DFT results

With DD-r2SCAN, we obtain for a Si–vacancy defect pair (SiGa–VGa) in indium gallium zinc oxide (P2/m) (with its cations ordered, net spin 1 μB at charge +1 and 0 μB at charge 0) (remark: one charge is never the lowest (negative U)) a configuration coordinate displacement ΔQ for the +1/0 transition of 3.76 amu^½ Å and a maximum displacement of any atom between the q = +1 and q = 0 geometries of 0.29 angstrom.
Calculations on Mg on Hf's site next to Ti on Hf's site in monoclinic HfO2 (P21/c) (net spin 0 μB at charge 0 and 1 μB at charge -1, in a metastable form at charge 0) with HISS (remark: may be a broken-symmetry spin state; one charge is never the lowest (negative U)) yield a configuration coordinate displacement ΔQ for the 0/-1 transition of 3.82 amu^½ Å and a maximum displacement of any atom between the q = 0 and q = -1 geometries of 0.18 angstrom.
With HISS, we obtain for Cr on the Hf site (CrHf) in ordered Hf0.5Zr0.5O2 (Pc) (net spin 3 μB at charge -1 and 4 μB at charge -2) a configuration coordinate displacement ΔQ for the -1/-2 transition of 2.56 amu^½ Å and a maximum displacement of any atom between the q = -1 and q = -2 geometries of 0.30 angstrom.
Calculations on S_O near the amorphous HfO2/MoS2 monolayer heterointerface (1.2 Å into the amorphous HfO2 from interface 1, at a site bonded to 3 Hf) with HSE06+D3(BJ) (remark: one site in one model; a metastable level; includes a wider rearrangement of the stack; this method missed its lab check; includes rebonding) yield a configuration coordinate displacement ΔQ for the +2/+1 transition of 18.9 amu^½ Å.
Calculations on an As–Pt defect pair (AsSi–PtSi) in c-elemental silicon (net spin 0 μB at charge +1 and 1 μB at charge 0) with HISS yield a configuration coordinate displacement ΔQ for the +1/0 transition of 1.64 amu^½ Å and a maximum displacement of any atom between the q = +1 and q = 0 geometries of 0.11 angstrom.
With HISS, we obtain for Os on Ga's site in zinc-blende GaP (F-43m) (net spin 0 μB at charge +1 and 1 μB at charge 0) a configuration coordinate displacement ΔQ for the +1/0 transition of 2.12 amu^½ Å and a maximum displacement of any atom between the q = +1 and q = 0 geometries of 0.13 angstrom.
With DD-r2SCAN, we obtain for Pb on the Ga site (PbGa) in β-gallium sesquioxide (on the Ga site with 6 O neighbours at a mean 2.00 Å, net spin 1 μB at charge 0 and 0 μB at charge -1) (remark: one charge is never the lowest (negative U)) a configuration coordinate displacement ΔQ for the 0/-1 transition of 2.23 amu^½ Å and a maximum displacement of any atom between the q = 0 and q = -1 geometries of 0.20 angstrom.
With r2SCAN meta-GGA, we obtain for Sn on the Al site (SnAl) in corundum (aluminum(III) oxide) (net spin 1 μB at charge 0 and 0 μB at charge -1) (remark: one charge is never the lowest (negative U)) a configuration coordinate displacement ΔQ for the 0/-1 transition of 2.33 amu^½ Å and a maximum displacement of any atom between the q = 0 and q = -1 geometries of 0.17 angstrom.
Calculations on Se on the O site (SeO) in baddeleyite (zirconium(IV) oxide) (on the O site with 4 Zr neighbours at a mean 2.21 Å, net spin 1 μB at charge +5 and 0 μB at charge +4) with HSE06 hybrid DFT (remark: it has rearranged away from the named sites; one charge is never the lowest (negative U); an unsure charge correction) yield a configuration coordinate displacement ΔQ for the +5/+4 transition of 2.27 amu^½ Å and a maximum displacement of any atom between the q = +5 and q = +4 geometries of 0.14 angstrom.
Calculations on a Li–S defect pair (LiGa–SN) in α-gallium mononitride (net spin 1 μB at charge 0 and 0 μB at charge -1) with DD-r2SCAN yield a configuration coordinate displacement ΔQ for the 0/-1 transition of 1.83 amu^½ Å and a maximum displacement of any atom between the q = 0 and q = -1 geometries of 0.16 angstrom.
With HSE06 hybrid DFT, we obtain for N on O's site near the interface of amorphous SiO2 on amorphous InGaZnO4 (2.5 Å into the amorphous InGaZnO4 from interface 1, at a site bonded to 1 Ga + 1 In + 1 Zn) (remark: one site in one model; a metastable level; the glass itself may hold the carrier; a nearby site is lower; a lower state of another sort isn't counted; includes a wider rearrangement of the stack; not converged with the cell's size; an unsure charge correction; this method missed its lab check; includes rebonding) a configuration coordinate displacement ΔQ for the +4/+3 transition of 27.8 amu^½ Å.
Calculations on a substitutional Li atom (LiC) in diamond (carbon) (net spin 2 μB at charge -1 and 1 μB at charge -2) with r2SCAN meta-GGA yield a configuration coordinate displacement ΔQ for the -1/-2 transition of 0.54 amu^½ Å and a maximum displacement of any atom between the q = -1 and q = -2 geometries of 0.14 angstrom.
With DD-r2SCAN, we obtain for a S–F defect pair (S_Ge–F_i) in diamond-cubic germanium (net spin 1 μB at charge 0 and 0 μB at charge -1) (remark: one charge is never the lowest (negative U); it has rearranged away from the named sites) a configuration coordinate displacement ΔQ for the 0/-1 transition of 6.61 amu^½ Å and a maximum displacement of any atom between the q = 0 and q = -1 geometries of 0.81 angstrom.
Calculations on a N self-interstitial (N_i) in wurtzite aluminium nitride (P6_3mc) (net spin 0 μB at charge +3 and 1 μB at charge +2) with r2SCAN meta-GGA (remark: one charge would lose its carrier to a band) yield a configuration coordinate displacement ΔQ for the +3/+2 transition of 3.27 amu^½ Å and a maximum displacement of any atom between the q = +3 and q = +2 geometries of 0.52 angstrom.
With r2SCAN meta-GGA, we obtain for a vacancy on the Ge sublattice (VGe) in alpha-quartz germanium(IV) oxide (P3_121) (net spin 0 μB at charge 0 and 1 μB at charge -1, in a metastable form at charge 0) (remark: it has rearranged away from the named sites; one charge is never the lowest (negative U)) a configuration coordinate displacement ΔQ for the 0/-1 transition of 18.15 amu^½ Å and a maximum displacement of any atom between the q = 0 and q = -1 geometries of 1.70 angstrom.
With HSE06 hybrid DFT, we obtain for interstitial carbon close to the interface of nitridated SiO2 on the polar faces of 4H-SiC (0.6 Å into the amorphous SiO2 from interface 2, the C face, (000-1), of 4H-SiC against nitrided SiO2, bonded to 1 C + 3 Si at charge +2, bonded to 1 C + 2 Si at charge -4) (remark: one site in one model; includes a wider rearrangement of the stack; its depth differs with its charge; this method missed its lab check; includes rebonding) a configuration coordinate displacement ΔQ for the +2/0 transition of 7.0 amu^½ Å.